{"compound": "Ho₆RhBi₂", "space_group": "No. 189", "method": "r2SCAN+rVV10", "magnitude of the Rh spin magnetic moment with spin-orbit coupling, excluding 4f moments [μ_B]": 0.15, "net spin magnetisation M_spin of the non-4f electrons with SOC [μB per formula unit]": 2.98}
{"compound": "Rb₂BaHgF₈", "space_group": "No. 10", "method": "DFT-r2SCAN", "atomic volume [Å³/atom]": 19}
{"compound": "SrGa₂Sn₂", "space_group": "No. 139", "method": "DFT-HSE06", "calculated band gap [eV]": 0.0}
{"compound": "V₂MoMn", "space_group": "No. 123", "method": "DFT-r2SCAN", "formation energy per atom [eV atom⁻¹]": -0.1}